Calculated properties

Calculations on orthorhombic MoSeTe (Pmma, #51) with PBE+D3(BJ) yield a calculated direct band gap of 0.802 eV.